With PBE+rVV10L, we obtain for MoVS2Se2 [P-6m2] a net magnetization of 0.1 μB/atom. Calculations on trigonal CrPbLiF6 [No. 163] with PBE+U yield a net magnetization of 0.3 μB/atom. With DFT (PBEsol), we obtain for trigonal Mn2YbSb2 [No. 164] ((0001) biaxial strain, ε = -2%) (remark: 4f moments left out) a net magnetization of 0.0 μB/atom. Calculations on Ce3Tl [Pm-3m] with r2SCAN meta-GGA yield a net magnetization of 1.2 μB/atom.